Within DFT-r2SCAN, Hf2MoAu in P4/mmm, no. 123 is found to have an ε_2^inter(3 eV) of 19 and an ε_2^inter(5 eV) of 10.
Pt5InSn in P4/mmm, no. 123 was studied in DFT-r2SCAN, where its ε_2^inter(0.5 eV) equals 28, its ε_2^inter(0.75 eV) equals 24, its ε_2^inter(1 eV) equals 51, its ε_2^inter(1.25 eV) equals 56, its ε_2^inter(1.5 eV) equals 34 and its ε_2^inter(2 eV) equals 26.
Y2RuPt3Si4 in P-4m2 was studied in DFT-r2SCAN, where its ε_2^inter(0.5 eV) equals 35, its ε_2^inter(0.75 eV) equals 34, its ε_2^inter(1 eV) equals 29, its ε_2^inter(1.25 eV) equals 26, its ε_2^inter(1.5 eV) equals 17 and its ε_2^inter(2 eV) equals 17.
Within DFT-r2SCAN, Co2CuSi2 in P4/mbm, no. 127 is found to have an ε_2^inter(3 eV) of 11 and an ε_2^inter(5 eV) of 8.4.
CaScSi2 in Amm2 was studied in DFT-r2SCAN, where its ε_2^inter(0.5 eV) equals 21, its ε_2^inter(0.75 eV) equals 24, its ε_2^inter(1 eV) equals 17, its ε_2^inter(1.25 eV) equals 9.0, its ε_2^inter(1.5 eV) equals 9.9 and its ε_2^inter(2 eV) equals 11.
Within DFT-r2SCAN, Zr3Rh7Si4 in C2/m, no. 12 is found to have an ε_2^inter(0.5 eV) of 69, an ε_2^inter(0.75 eV) of 39, an ε_2^inter(1 eV) of 34, an ε_2^inter(1.25 eV) of 30, an ε_2^inter(1.5 eV) of 30 and an ε_2^inter(2 eV) of 24.
Within DFT-r2SCAN, TiTa2Cr in P4/mmm, no. 123 is found to have an ε_2^inter(3 eV) of 21 and an ε_2^inter(5 eV) of 13.
La2Pt3GeSi4 in P-4m2 was studied in DFT-r2SCAN, where its ε_2^inter(3 eV) equals 15 and its ε_2^inter(5 eV) equals 8.7.
Cu3Au2Ga2 in C2/m, no. 12 was studied in DFT-r2SCAN, where its ε_2^inter(0.5 eV) equals 81, its ε_2^inter(0.75 eV) equals 67, its ε_2^inter(1 eV) equals 47, its ε_2^inter(1.25 eV) equals 32, its ε_2^inter(1.5 eV) equals 22 and its ε_2^inter(2 eV) equals 15.
Within DFT-r2SCAN, TiPd5Cu4 in P4/mmm, no. 123 is found to have an ε_2^inter(3 eV) of 13 and an ε_2^inter(5 eV) of 6.9.
VCrPt2 in P4/mmm, no. 123 was studied in DFT-r2SCAN, where its ε_2^inter(3 eV) equals 29 and its ε_2^inter(5 eV) equals 7.5.
HfTe in P4/nmm was studied in r²SCAN+rVV10, where its ε_2^inter(3 eV) equals 13 and its ε_2^inter(5 eV) equals 11.